{"compound": "HgTl2ClF", "space_group": "I-4m2", "method": "PET-MAD-S 1.6 (machine-learned potential)", "remark": "doubtful: the cell and its end members may not have kept one structure", "energy of mixing ΔE_mix (reference states: HgTl2F2 and HgTl2Cl2, both in space group I4/mmm) [meV/atom]": 100.8}